Calculated properties

With PBE, we obtain for the (100) facet of LaAl4 [I4/mmm] (6.5 Å film) a mean nearest-neighbour (NN) spacing of 2.789 Å, a height difference between the highest and lowest nuclei in the film of 4.611 Å and a min. internuclear distance of 2.592 Å.
Calculations on the (100) facet of HfTiSi2 [Pmn21] (7.4 Å film) with PBEsol yield a mean nearest-neighbour (NN) spacing of 2.483 Å, a height difference between the highest and lowest nuclei in the film of 5.719 Å and a min. internuclear distance of 2.378 Å.
Calculations on the (100) facet of Si3C2Ge [Imm2] (4.8 Å film) with PBEsol yield a mean nearest-neighbour (NN) spacing of 1.942 Å, a height difference between the highest and lowest nuclei in the film of 4.485 Å and a min. internuclear distance of 1.804 Å.
Calculations on the (11-20) facet of HfTiN2 [P-6m2] (6.1 Å film) with PBEsol yield a mean nearest-neighbour (NN) spacing of 2.031 Å, a height difference between the highest and lowest nuclei in the film of 4.574 Å and a min. internuclear distance of 1.950 Å.
With PBEsol, we obtain for a (110) film of SiO2 (about 9 Å thick, with S for the outermost O) a mean nearest-neighbour (NN) spacing of 1.808 Å, a height difference Δz between the highest and lowest atoms of 9.492 Å and a substituent–host nearest-neighbor distance in the film of 2.119 Å.
With PBEsol, we obtain for the (001) facet of MnS2 [Pa-3] (5.4 Å film) a mean nearest-neighbour (NN) spacing of 2.212 Å, a height difference between the highest and lowest nuclei in the film of 4.249 Å and a min. internuclear distance of 2.206 Å.
Calculations on the (100) surface of InGa2N3 [Cmc21] (5.0 Å film) with PBEsol yield a mean nearest-neighbour (NN) spacing of 1.903 Å, a height difference between the highest and lowest nuclei in the film of 3.561 Å and a min. internuclear distance of 1.837 Å.
With PBEsol, we obtain for the (11-20) facet of TaNbN2 [P-6m2] (4.4 Å film) a mean nearest-neighbour (NN) spacing of 2.094 Å, a height difference between the highest and lowest nuclei in the film of 2.771 Å and a min. internuclear distance of 2.039 Å.
Calculations on the (10-10) surface of NbCo3 [P63/mmc] (9.0 Å film) with PBE yield a mean nearest-neighbour (NN) spacing of 2.440 Å, a height difference between the highest and lowest nuclei in the film of 7.215 Å and a min. internuclear distance of 2.388 Å.
With PBE+D3(BJ), we obtain for a 2D form of ZrSnS4 [P2/m] (2 layers) a mean nearest-neighbour (NN) spacing of 2.557 Å, a height difference Δz between the highest and lowest atoms of 8.743 Å and an average interlayer spacing of 5.790 Å.
With PBEsol, we obtain for the (100) facet of TiMo5 [P2/m] (10.9 Å film) a mean nearest-neighbour (NN) spacing of 2.592 Å, a height difference between the highest and lowest nuclei in the film of 9.530 Å and a min. internuclear distance of 2.454 Å.
Calculations on the (010) surface of PtNiGe2 [Pmc21] (11.9 Å film) with PBEsol yield a mean nearest-neighbour (NN) spacing of 2.389 Å, a height difference between the highest and lowest nuclei in the film of 10.48 Å and a min. internuclear distance of 2.357 Å.
With PBEsol, we obtain for a film with its surfaces parallel to the (11-20) planes of CaSi2 (about 12 Å thick, with Ba for the outermost Ca) a mean nearest-neighbour (NN) spacing of 2.594 Å, a height difference Δz between the highest and lowest atoms of 10.62 Å and a substituent–host nearest-neighbor distance in the film of 3.266 Å.
Calculations on the (010) surface of Au2O3 [Fdd2] (12.8 Å film) with PBEsol yield a mean nearest-neighbour (NN) spacing of 1.971 Å, a height difference between the highest and lowest nuclei in the film of 11.60 Å and a min. internuclear distance of 1.942 Å.
Calculations on the (11-20) facet of GaAl4As4Sb [R3m] (8.3 Å film) with PBE yield a mean nearest-neighbour (NN) spacing of 2.486 Å, a height difference between the highest and lowest nuclei in the film of 7.381 Å and a min. internuclear distance of 2.447 Å.
Calculations on the (110) facet of thortveitite-type Cd2As2O7 (5.5 Å film) with PBEsol yield a mean nearest-neighbour (NN) spacing of 1.800 Å, a height difference between the highest and lowest nuclei in the film of 4.450 Å and a min. internuclear distance of 1.695 Å.
With PBEsol, we obtain for the (100) facet of Fe4Co [C2/m] (17.1 Å film) a mean nearest-neighbour (NN) spacing of 2.389 Å, a height difference between the highest and lowest nuclei in the film of 15.85 Å and a min. internuclear distance of 2.311 Å.
With r2SCAN, we obtain for the (100) facet of SrPd2Ge2 [I4/mmm] (4.4 Å film) a mean nearest-neighbour (NN) spacing of 2.581 Å, a height difference between the highest and lowest nuclei in the film of 2.473 Å and a min. internuclear distance of 2.473 Å.
Calculations on a 2D form of Hf2TiSe3Te3 [Cm] (2 layers) with PBE+D3(BJ) yield a mean nearest-neighbour (NN) spacing of 2.679 Å, a height difference Δz between the highest and lowest atoms of 9.923 Å and an average interlayer spacing of 6.351 Å.
Calculations on the (110) facet of fcc In (8.5 Å film) with PBE yield a mean nearest-neighbour (NN) spacing of 3.244 Å, a height difference between the highest and lowest nuclei in the film of 6.412 Å and a min. internuclear distance of 3.206 Å.
Calculations on the (110) surface of HfZrN2 [P4/mmm] (4.6 Å film) with PBE yield a mean nearest-neighbour (NN) spacing of 2.230 Å, a height difference between the highest and lowest nuclei in the film of 2.352 Å and a min. internuclear distance of 2.208 Å.
With PBE, we obtain for the (10-10) facet of HfZr2N3 [P-3m1] (5.6 Å film) a mean nearest-neighbour (NN) spacing of 2.085 Å, a height difference between the highest and lowest nuclei in the film of 4.258 Å and a min. internuclear distance of 2.035 Å.
Calculations on the (010) facet of FeNiB2 [Amm2] (5.7 Å film) with PBEsol yield a mean nearest-neighbour (NN) spacing of 1.904 Å, a height difference between the highest and lowest nuclei in the film of 4.161 Å and a min. internuclear distance of 1.754 Å.
Calculations on the (11-20) facet of NaLaOSe [R3m] (8.0 Å film) with PBE yield a mean nearest-neighbour (NN) spacing of 2.375 Å, a height difference between the highest and lowest nuclei in the film of 7.063 Å and a min. internuclear distance of 2.174 Å.
Calculations on the (100) facet of Ni2GeSi [Pmn21] (5.0 Å film) with PBEsol yield a mean nearest-neighbour (NN) spacing of 2.267 Å, a height difference between the highest and lowest nuclei in the film of 3.342 Å and a min. internuclear distance of 2.228 Å.
With PBEsol, we obtain for the (001) facet of monoclinic Co3Se4 (15.8 Å film) a mean nearest-neighbour (NN) spacing of 2.297 Å, a height difference between the highest and lowest nuclei in the film of 15.11 Å and a min. internuclear distance of 2.217 Å.
Calculations on the (11-20) facet of CSi3 [P3m1] (5.1 Å film) with r2SCAN yield a mean nearest-neighbour (NN) spacing of 1.941 Å, a height difference between the highest and lowest nuclei in the film of 4.564 Å and a min. internuclear distance of 1.611 Å.
With PBE+D3(BJ), we obtain for a sheet of HfZrS4 [P2/m] (2 layers) a mean nearest-neighbour (NN) spacing of 2.545 Å, a height difference Δz between the highest and lowest atoms of 8.688 Å and an average interlayer spacing of 5.767 Å.
Calculations on the (110) facet of SC16 GaAs (4.9 Å film) with LDA yield a mean nearest-neighbour (NN) spacing of 2.467 Å, a height difference between the highest and lowest nuclei in the film of 4.614 Å and a min. internuclear distance of 2.416 Å.
With PBE, we obtain for the (11-20) facet of GaAlP2 [R3m] (11.7 Å film) a mean nearest-neighbour (NN) spacing of 2.360 Å, a height difference between the highest and lowest nuclei in the film of 10.13 Å and a min. internuclear distance of 2.338 Å.
Calculations on the (001) facet of FeGa3 [P42/mnm] (6.6 Å film) with PBE (remark: doubtful) yield a mean nearest-neighbour (NN) spacing of 2.407 Å, a height difference between the highest and lowest nuclei in the film of 6.234 Å and a min. internuclear distance of 2.329 Å.
Calculations on the (001) facet of B31 NiSi (11.3 Å film) with PBE yield a mean nearest-neighbour (NN) spacing of 2.285 Å, a height difference between the highest and lowest nuclei in the film of 9.923 Å and a min. internuclear distance of 2.259 Å.